HISS run on MnK₂I₅(100) slab [I4mm, No. 107], 4.2-Å-thick slab finished: electron affinity = 5.8 eV
r2SCAN+D4 run on Zn₄Cd₂S₃Se₃ [Pm, No. 6], neutral Cd vacancy (VCd) (site 2 of 2), 24-atom supercell, elemental reference states finished: formation enthalpy = 3.7 eV
r2SCAN run on Zn₂Sr₅ [C2/c, No. 15] finished: calculated electronic band gap = 0.0 eV
r2SCAN run on Pt2Zn4AlSi, (11-20) film, about 10 Å thick (on the ordered crystal's own axes) (remark: doubtful) finished: near-Fermi-level density of states (DOS, window half-width ≈ 0.2 eV) = 0.244 states/eV per atom